Calculated properties

Ba2CaPbO (barium calcium lead oxide) (P4/mmm, #123)
functional: SevenNet-l3i5 (machine-learned potential)
remark: doubtful: the cell and its end members may not have kept one structure
enthalpy of mixing ΔH_mix from the Pm-3m end members Ba3PbO and Ca3PbO: 58.43 meV per atom

BaCa2PbO (P4/mmm)
functional: DFT-PBEsol
remark: doubtful: the cell and its end members may not have kept one structure
enthalpy of mixing ΔH_mix from the Pm-3m end members Ba3PbO and Ca3PbO: 96.60 meV per atom